Simulation summary

At the PBEsol level, Zr3V2Si3C (#193) shows a formation energy of -0.88 eV per atom.
According to HSE06, NaSi (#15) has a theoretical least direct gap of 1.73 eV.
According to r2SCAN, Li8Co8C32O31Se (#160) has a density of 1.79 g/cm³ and a cohesive energy of 5.60 eV/atom.
At the r2SCAN level, Ni2Pd (#10) shows a magnetic moment of 0.67 μB per atom.
According to r2SCAN+rVV10, LiRh8CuIn10 (P4/m) has a shear modulus of 40 GPa and a Young's modulus of 109 GPa.
According to r2SCAN+rVV10, BaRh5Sb3 (#63) has a bulk modulus of 133 GPa.
At the G0W0 with the Wannier-Mott model (from r2SCAN) level, GaP6N11 (Cm) (remark: with the binding by the Wannier-Mott model) shows a theoretical optical gap by G0W0 and the Bethe-Salpeter equation of 3.48 eV and an energy of the lowest direct exciton by G0W0 and the Bethe-Salpeter equation of 3.50 eV.
At the r2SCAN+rVV10 level, the (0001) surface of RePd2 (P-3m1) shows a surface energy of 1.83 J/m².
At the r2SCAN level, antiperovskite Fe3InN shows a magnetic moment of 1.26 μB per atom.
At the r2SCAN level, Mg2TaN3 (#15) shows a theoretical band gap of 2.00 eV.
According to the study of a defect (r2SCAN, against HSE06's band edges), the Fe_{Al} defect in Ba2Al2S5 (#15) has a defect's formation energy in mid-gap, under the growth that favours it of 0.18 eV.
According to r2SCAN, the (22-1) surface of CaAl2SiO6 (#5) has a surface energy of 1.40 J/m².
At the PET-MAD corrected by r2SCAN, by classical dynamics level, tetragonal chalcocite (Cu2S) (element: Cu, temperature: 600, vacancies: 0) shows a log tracer diffusion coefficient of Cu (or its upper limit) at 600 K in the perfect crystal of -4.93 log₁₀ of cm²/s, a log10 of Cu's ionic conductivity (or its upper limit) at 600 K in the perfect crystal, in dynamics under a potential corrected by DFT of 0.62 S/cm and an activation energy of Cu's diffusion in the perfect crystal, in dynamics under a potential corrected by DFT of 0.19 eV.
According to r2SCAN, NbCuAlSi (Pmmm) has a bulk modulus of 158 GPa.
According to r2SCAN, Sr2Ta2O7 (#36) has a hole self-trapping energy of 0.74 eV and a depth of the self-trapped hole's level of 2.38 eV.
According to r2SCAN+rVV10, Li3IrPd4Cd4In4 (Fm-3m) has a density of 9.51 g/cm³, an energy above competing phases of 20 meV/atom, a cohesive energy of 3.32 eV/atom and a states at Fermi level of 0.30 per eV per atom.
At the r2SCAN level, ScCu4Zn (#216) shows a magnetic moment of 0.00 μB per atom.
At the r2SCAN+rVV10 level, Mg3W4Se4S4Cl6 (#147) shows a magnetic moment of 0.00 μB per atom.
At the r2SCAN+rVV10 level, Ir2SiS3 (Pc) shows a bulk modulus of 193 GPa.
According to r2SCAN+rVV10, LiMgMnIn12Ga2As16 (#5) has a density of 5.35 g/cm³, an energy above competing phases of 47 meV/atom, a cohesive energy of 3.22 eV/atom and a states at Fermi level of 0.09 per eV per atom.
At the r2SCAN+D4 level, Y2GeTe4 (#166) shows a formation energy of -1.13 eV per atom.
According to r2SCAN, the v_{O}^{0} defect in La2AlIrO6 (#14) has a change of the net moment by a vacancy of 0.00 μB.
At the r2SCAN+rVV10 level, CsRb(SH)(SeH) (#4) shows a density of 3.19 g/cm³, an energy above competing phases of 31 meV/atom and a cohesive energy of 2.89 eV/atom.
At the r2SCAN level, Si2AsH4 (#148) shows a formation energy of -0.01 eV per atom.